Calculated properties

free pair of neutral silver and antimony atoms, lowest-energy state found, classical scattering from the repulsive branch, as a function of c.m. collision energy
functional: scalar-relativistic ωB97M-V
remark: not checked against measurements
MTCS at 100 eV: 5.40 Å²
MTCS at 300 eV: 3.55 Å²
MTCS at 1000 eV: 1.99 Å²
MTCS at 3000 eV: 1.08 Å²

free pair of neutral rubidium and lutetium atoms, lowest-energy state found, classical scattering from the repulsive branch, as a function of c.m. collision energy
functional: scalar-relativistic ωB97M-V
remark: not checked against measurements
MTCS at 100 eV: 5.17 Å²
MTCS at 300 eV: 3.21 Å²
MTCS at 1000 eV: 1.78 Å²
MTCS at 3000 eV: 0.989 Å²

isolated B⁰–B⁰ atom pair, lowest-energy state found, classical scattering from the repulsive branch, as a function of c.m. collision energy
functional: scalar-relativistic r²SCAN
remark: not checked against measurements
MTCS at 100 eV: 0.964 Å²
MTCS at 300 eV: 0.403 Å²
MTCS at 1000 eV: 0.136 Å²
MTCS at 3000 eV: 0.0384 Å²

free pair of neutral zinc and barium atoms, lowest-energy state found, classical scattering from the repulsive branch, as a function of c.m. collision energy
functional: scalar-relativistic r²SCAN
remark: not checked against measurements
MTCS at 100 eV: 4.64 Å²
MTCS at 300 eV: 2.89 Å²
MTCS at 1000 eV: 1.63 Å²
MTCS at 3000 eV: 0.862 Å²

free pair of neutral antimony and mercury atoms, lowest-energy state found, classical scattering from the repulsive branch, as a function of c.m. collision energy
functional: scalar-relativistic r²SCAN
remark: not checked against measurements
MTCS at 100 eV: 5.86 Å²
MTCS at 300 eV: 3.90 Å²
MTCS at 1000 eV: 2.26 Å²
MTCS at 3000 eV: 1.27 Å²

free pair of neutral barium and tantalum atoms, lowest-energy state found, classical scattering from the repulsive branch, as a function of c.m. collision energy
functional: scalar-relativistic CCSD(T)
remark: not checked against measurements; less sure, as one determinant describes the pair poorly
MTCS at 100 eV: 5.87 Å²
MTCS at 300 eV: 3.79 Å²
MTCS at 1000 eV: 2.16 Å²

free pair of neutral nitrogen and thallium atoms, lowest-energy state found, classical scattering from the repulsive branch, as a function of c.m. collision energy
functional: scalar-relativistic LDA
remark: not checked against measurements
MTCS at 100 eV: 3.01 Å²
MTCS at 300 eV: 1.82 Å²
MTCS at 1000 eV: 0.937 Å²
MTCS at 3000 eV: 0.446 Å²

free pair of neutral potassium and lanthanum atoms, lowest-energy state found, classical scattering from the repulsive branch, as a function of c.m. collision energy
functional: scalar-relativistic MP2
remark: not checked against measurements
MTCS at 100 eV: 5.02 Å²
MTCS at 300 eV: 2.94 Å²
MTCS at 1000 eV: 1.46 Å²

free pair of neutral arsenic and yttrium atoms, lowest-energy state found, classical scattering from the repulsive branch, as a function of c.m. collision energy
functional: scalar-relativistic MP2
remark: not checked against measurements; less sure, as one determinant describes the pair poorly
MTCS at 100 eV: 4.57 Å²
MTCS at 300 eV: 2.77 Å²
MTCS at 1000 eV: 1.47 Å²
MTCS at 3000 eV: 0.781 Å²

free pair of neutral potassium and rhodium atoms, lowest-energy state found, classical scattering from the repulsive branch, as a function of c.m. collision energy
functional: scalar-relativistic ωB97M-V
remark: not checked against measurements
MTCS at 100 eV: 3.82 Å²
MTCS at 300 eV: 2.40 Å²
MTCS at 1000 eV: 1.31 Å²
MTCS at 3000 eV: 0.647 Å²

an isolated pair of neutral Na and Al atoms, lowest electronic state found, classical scattering by the repulsive part of the potential, by centre-of-mass energy
functional: scalar-relativistic CCSD(T)
remark: not checked against measurements
MTCS at 100 eV: 2.31 Å²
MTCS at 300 eV: 1.31 Å²
MTCS at 1000 eV: 0.529 Å²
MTCS at 3000 eV: 0.211 Å²

free pair of neutral fluorine and neon atoms, lowest-energy state found, classical scattering from the repulsive branch, as a function of c.m. collision energy
functional: scalar-relativistic Hartree-Fock
remark: not checked against measurements
MTCS at 100 eV: 1.62 Å²
MTCS at 300 eV: 0.864 Å²
MTCS at 1000 eV: 0.383 Å²
MTCS at 3000 eV: 0.143 Å²

an isolated pair of neutral Al and Se atoms, lowest electronic state found, classical scattering by the repulsive part of the potential, by centre-of-mass energy
functional: scalar-relativistic PBE0
remark: not checked against measurements; the basis may hold a barely bound electron too tightly
MTCS at 1000 eV: 0.951 Å²
MTCS at 3000 eV: 0.436 Å²

free pair of neutral molybdenum and ruthenium atoms, lowest-energy state found, classical scattering from the repulsive branch, as a function of c.m. collision energy
functional: scalar-relativistic PBE0
remark: not checked against measurements
MTCS at 100 eV: 4.38 Å²
MTCS at 300 eV: 2.97 Å²
MTCS at 1000 eV: 1.76 Å²
MTCS at 3000 eV: 0.942 Å²

free pair of neutral ruthenium and lead atoms, lowest-energy state found, classical scattering from the repulsive branch, as a function of c.m. collision energy
functional: scalar-relativistic PBE0
remark: not checked against measurements
MTCS at 100 eV: 5.69 Å²
MTCS at 300 eV: 3.70 Å²
MTCS at 1000 eV: 2.12 Å²
MTCS at 3000 eV: 1.19 Å²

free pair of neutral iodine and lutetium atoms, lowest-energy state found, classical scattering from the repulsive branch, as a function of c.m. collision energy
functional: scalar-relativistic PBE0
remark: not checked against measurements
MTCS at 100 eV: 5.84 Å²
MTCS at 300 eV: 3.68 Å²
MTCS at 1000 eV: 2.07 Å²
MTCS at 3000 eV: 1.16 Å²

an isolated pair of neutral Na and Te atoms, lowest electronic state found, classical scattering by the repulsive part of the potential, by centre-of-mass energy
functional: scalar-relativistic PBE0
remark: not checked against measurements; the basis may hold a barely bound electron too tightly
MTCS at 3000 eV: 0.514 Å²

an isolated pair of neutral Ne and V atoms, lowest electronic state found, classical scattering by the repulsive part of the potential, by centre-of-mass energy
functional: scalar-relativistic r²SCAN
remark: not checked against measurements
MTCS at 100 eV: 2.57 Å²
MTCS at 300 eV: 1.36 Å²
MTCS at 1000 eV: 0.655 Å²
MTCS at 3000 eV: 0.283 Å²

free pair of neutral copper and cadmium atoms, lowest-energy state found, classical scattering from the repulsive branch, as a function of c.m. collision energy
functional: scalar-relativistic MP2
remark: not checked against measurements
MTCS at 100 eV: 4.37 Å²
MTCS at 300 eV: 2.75 Å²

free pair of neutral beryllium and strontium atoms, lowest-energy state found, classical scattering from the repulsive branch, as a function of c.m. collision energy
functional: scalar-relativistic ωB97M-V
remark: not checked against measurements
MTCS at 100 eV: 2.43 Å²
MTCS at 300 eV: 1.22 Å²
MTCS at 1000 eV: 0.517 Å²
MTCS at 3000 eV: 0.199 Å²

free pair of neutral hydrogen and iron atoms, lowest-energy state found, classical scattering from the repulsive branch, as a function of c.m. collision energy
functional: scalar-relativistic CCSD(T)
remark: not checked against measurements; less sure, as one determinant describes the pair poorly
MTCS at 100 eV: 0.745 Å²
MTCS at 300 eV: 0.348 Å²
MTCS at 1000 eV: 0.121 Å²
MTCS at 3000 eV: 0.0347 Å²

free pair of neutral manganese and selenium atoms, lowest-energy state found, classical scattering from the repulsive branch, as a function of c.m. collision energy
functional: scalar-relativistic CCSD(T)
remark: not checked against measurements; less sure, as one determinant describes the pair poorly
MTCS at 100 eV: 3.79 Å²
MTCS at 300 eV: 2.35 Å²
MTCS at 1000 eV: 1.22 Å²

an isolated pair of neutral K and Ag atoms, lowest electronic state found, classical scattering by the repulsive part of the potential, by centre-of-mass energy
functional: scalar-relativistic MP2
remark: not checked against measurements
MTCS at 100 eV: 4.07 Å²
MTCS at 300 eV: 2.48 Å²
MTCS at 1000 eV: 1.35 Å²
MTCS at 3000 eV: 0.667 Å²

free pair of neutral iodine and bismuth atoms, lowest-energy state found, classical scattering from the repulsive branch, as a function of c.m. collision energy
functional: scalar-relativistic LDA
remark: not checked against measurements
MTCS at 100 eV: 6.34 Å²
MTCS at 300 eV: 4.11 Å²
MTCS at 1000 eV: 2.38 Å²
MTCS at 3000 eV: 1.32 Å²

free pair of neutral palladium and rhenium atoms, lowest-energy state found, classical scattering from the repulsive branch, as a function of c.m. collision energy
functional: scalar-relativistic LDA
remark: not checked against measurements
MTCS at 100 eV: 4.88 Å²
MTCS at 300 eV: 3.31 Å²
MTCS at 1000 eV: 1.98 Å²
MTCS at 3000 eV: 1.13 Å²

free pair of neutral indium and tin atoms, lowest-energy state found, classical scattering from the repulsive branch, as a function of c.m. collision energy
functional: scalar-relativistic ωB97M-V
remark: not checked against measurements
MTCS at 100 eV: 5.45 Å²
MTCS at 300 eV: 3.59 Å²
MTCS at 1000 eV: 2.02 Å²
MTCS at 3000 eV: 1.10 Å²

an isolated pair of neutral Nb and Tc atoms, lowest electronic state found, classical scattering by the repulsive part of the potential, by centre-of-mass energy
functional: scalar-relativistic CCSD(T)
remark: not checked against measurements; less sure, as one determinant describes the pair poorly
MTCS at 100 eV: 4.33 Å²
MTCS at 300 eV: 2.96 Å²
MTCS at 1000 eV: 1.74 Å²
MTCS at 3000 eV: 0.917 Å²

free pair of neutral tin and iodine atoms, lowest-energy state found, classical scattering from the repulsive branch, as a function of c.m. collision energy
functional: scalar-relativistic CCSD(T)
remark: not checked against measurements
MTCS at 100 eV: 5.83 Å²
MTCS at 300 eV: 3.74 Å²

an isolated pair of neutral Be and Ir atoms, lowest electronic state found, classical scattering by the repulsive part of the potential, by centre-of-mass energy
functional: scalar-relativistic LDA
remark: not checked against measurements
MTCS at 100 eV: 2.30 Å²
MTCS at 300 eV: 1.33 Å²
MTCS at 1000 eV: 0.634 Å²
MTCS at 3000 eV: 0.282 Å²

free pair of neutral sodium and copper atoms, lowest-energy state found, classical scattering from the repulsive branch, as a function of c.m. collision energy
functional: scalar-relativistic Hartree-Fock
remark: not checked against measurements
MTCS at 100 eV: 2.73 Å²
MTCS at 300 eV: 1.59 Å²
MTCS at 1000 eV: 0.751 Å²
MTCS at 3000 eV: 0.345 Å²

free pair of neutral krypton and hafnium atoms, lowest-energy state found, classical scattering from the repulsive branch, as a function of c.m. collision energy
functional: scalar-relativistic r²SCAN
remark: not checked against measurements
MTCS at 100 eV: 5.10 Å²
MTCS at 300 eV: 3.18 Å²
MTCS at 1000 eV: 1.76 Å²
MTCS at 3000 eV: 0.982 Å²

free pair of neutral argon and xenon atoms, lowest-energy state found, classical scattering from the repulsive branch, as a function of c.m. collision energy
functional: scalar-relativistic Hartree-Fock
remark: the same calculation in r2SCAN missed its lab check on noble gases' repulsion below 80 eV
MTCS at 100 eV: 5.37 Å²
MTCS at 300 eV: 3.04 Å²
MTCS at 1000 eV: 1.46 Å²
MTCS at 3000 eV: 0.702 Å²